First-principles data

Crystal & Symmetry & Functional & Remark & Result \\
\hline
Bi2S2Se & Immm & DFT (LDA) & doubtful & hole mass (harmonic mean over directions) 0.197 m_e \\
GeN2Si & Pmn21 & DFT-r2SCAN & - & hole mass (harmonic mean over directions) 0.366 m_e; highest zone-centre vibration of the computed cell 985.6 cm⁻¹; energy of mixing from SiN and GeN in the Pnnm structure -18.09 meV/atom \\
HgS6Te2Zn7 & P3m1 & EV93 & - & hole mass (harmonic mean over directions) 0.336 m_e \\
Al4InN5 & Imm2 & DFT-HSE06 & doubtful & hole mass (harmonic mean over directions) 1.048 m_e \\
O3SrZn2 & Immm & DFT-r2SCAN & - & hole mass (harmonic mean over directions) 1.042 m_e \\
IO6RhSr & P312 & r2SCAN+D3(BJ)-ATM & - & hole mass (harmonic mean over directions) 3.509 m_e \\
O5Sr3Zn2 & Immm & DFT-r2SCAN & doubtful & hole mass (harmonic mean over directions) 1.820 m_e \\
SrCa2Se3 & P-3m1 & DFT-PBEsol & - & hole mass (harmonic mean over directions) 0.382 m_e; shear modulus (Hill average) 32.38 GPa; Young's modulus (Hill average) 79.80 GPa; elastic constant C11 89.89 GPa; elastic constant C12 25.61 GPa \\
CdCu2SSe3Si & Cm & DFT-r2SCAN & - & hole mass (harmonic mean over directions) 0.389 m_e; highest zone-centre vibration of the computed cell 460.8 cm⁻¹ \\
C2Ga4SSe & I-4 & DFT-PBEsol & - & hole mass (harmonic mean over directions) 0.286 m_e; shear modulus (Hill average) 63.04 GPa; Young's modulus (Hill average) 158.3 GPa; elastic constant C11 168.2 GPa; elastic constant C12 73.63 GPa \\
BrCa2ClO2Zn & I4mm & DFT-r2SCAN & - & hole mass (harmonic mean over directions) 0.714 m_e \\
PdS4SeSn2Te & P1 & r2SCAN+D3(BJ) & - & hole mass (harmonic mean over directions) 0.504 m_e \\
Cs2SrCaH6 & Fm-3m & DFT-PBEsol & - & hole mass (harmonic mean over directions) 0.814 m_e; shear modulus (Hill average) 17.81 GPa; Young's modulus (Hill average) 42.52 GPa; elastic constant C11 51.45 GPa; elastic constant C12 8.99 GPa \\
Al4As3In2P3 & P3m1 & DFT (LDA) & - & hole mass (harmonic mean over directions) 0.208 m_e \\
Ba3Hf2S7SeSr & P1 & DFT-r2SCAN & doubtful & hole mass (harmonic mean over directions) 2.008 m_e \\
Sn5GeS2Se2Te2 & Cm & DFT-r2SCAN & - & hole mass (harmonic mean over directions) 0.114 m_e; highest zone-centre vibration of the computed cell 216.3 cm⁻¹ \\
Lu3O12WY3 & R3 & BLYP & doubtful & hole mass (harmonic mean over directions) 2.262 m_e \\
tristrontium silicate (Sr3SiO5) & P-43m & AM05 & - & hole mass (harmonic mean over directions) 1.311 m_e \\
LiTaIrAl & F-43m & DFT-PBEsol & - & hole mass (harmonic mean over directions) 0.272 m_e; shear modulus (Hill average) 106.5 GPa; Young's modulus (Hill average) 269.5 GPa; elastic constant C11 280.6 GPa; elastic constant C12 147.2 GPa \\
Ba2CN2Cl2 & C2/m & DFT-PBEsol & doubtful & hole mass (harmonic mean over directions) 4.995 m_e \\
AsRhTi & F-43m & DFT-PBEsol & - & hole mass (harmonic mean over directions) 0.586 m_e; shear modulus (Hill average) 61.23 GPa; Young's modulus (Hill average) 164.1 GPa; elastic constant C11 227.1 GPa; elastic constant C12 143.4 GPa \\
Cs2MgSe6Y2Zn & Amm2 & vdW-DF3-opt2 & - & hole mass (harmonic mean over directions) 0.512 m_e; energy of mixing from CsYZnSe3 and CsYMgSe3 in the Cmcm structure 0.657 meV/atom \\
AlClHgS & P3m1 & DFT-r2SCAN & - & hole mass (harmonic mean over directions) 0.668 m_e \\
AgH6MgRh & F-43m & AM05 & - & hole mass (harmonic mean over directions) 0.771 m_e; shear modulus (Hill average) 20.26 GPa; Young's modulus (Hill average) 55.88 GPa; elastic constant C11 105.1 GPa; elastic constant C12 62.92 GPa \\